Computed values

1. Na$_{2}$NbReO$_{6}$ (space group P2$_{1}$/c, monoclinic): DFT-r2SCAN average net Bader charge per Na atom 0.90 e, average net Bader charge per Nb atom 2.77 e, average net Bader charge per Re atom 2.71 e, average net Bader charge per O atom -1.21 e
2. Nd$_{2}$NiB$_{10}$ (space group Pbam, orthorhombic): DFT-r2SCAN average net Bader charge per Nd atom 1.79 e, average net Bader charge per Ni atom -0.01 e, average net Bader charge per B atom -0.36 e
3. Mn$_{5}$Al (space group Cmmm, orthorhombic): DFT-r2SCAN average net Bader charge per Mn atom -0.04 e, average net Bader charge per Al atom 0.18 e
4. Ba$_{7}$RhAu$_{4}$ (space group Cm, monoclinic): DFT-r2SCAN average net Bader charge per Ba atom 1.09 e, average net Bader charge per Rh atom -1.74 e, average net Bader charge per Au atom -1.48 e
5. Ni$_{3}$FeSn$_{2}$(PO$_{4}$)$_{6}$ (space group R3, rhombohedral): r²SCAN+U average net Bader charge per Ni atom 1.50 e, average net Bader charge per Fe atom 2.03 e, average net Bader charge per Sn atom 2.68 e, average net Bader charge per P atom 3.89 e, average net Bader charge per O atom -1.47 e
6. Ba$_{5}$V$_{5}$O$_{14}$ (space group C2, monoclinic): r²SCAN+U average net Bader charge per Ba atom 1.60 e, average net Bader charge per V atom 2.01 e, average net Bader charge per O atom -1.29 e
7. ZrTa$_{6}$C$_{3}$S$_{6}$ (space group C2/m, monoclinic): DFT-r2SCAN average net Bader charge per Zr atom 2.04 e, average net Bader charge per Ta atom 1.81 e, average net Bader charge per C atom -2.04 e, average net Bader charge per S atom -1.13 e
8. Eu$_{5}$Pt$_{4}$ (space group Pnma, orthorhombic): DFT-r2SCAN average net Bader charge per Eu atom 1.27 e, average net Bader charge per Pt atom -1.59 e
9. ordered Mg$_{0.75}$Cd$_{0.25}$Te (space group P$\bar{4}$3m, cubic): r²SCAN+rVV10 average net Bader charge per Mg atom 1.60 e, average net Bader charge per Cd atom 0.62 e, average net Bader charge per Te atom -1.36 e
10. La2Pt8Ge (space group Amm2): DFT-r2SCAN average net Bader charge per La atom 1.78 e, average net Bader charge per Pt atom -0.51 e, average net Bader charge per Ge atom 0.57 e
11. C$_{10}$H$_{10}$CdCl$_{4}$N$_{2}$ (space group C2/c, monoclinic): r²SCAN+rVV10 average net Bader charge per N atom -1.36 e, average net Bader charge per H atom 0.23 e, average net Bader charge per Cd atom 1.22 e, average net Bader charge per C atom 0.20 e, average net Bader charge per Cl atom -0.71 e
12. LaRuGe (space group I4/mmm, tetragonal): DFT-r2SCAN average net Bader charge per La atom 1.38 e, average net Bader charge per Ru atom -0.64 e, average net Bader charge per Ge atom -0.74 e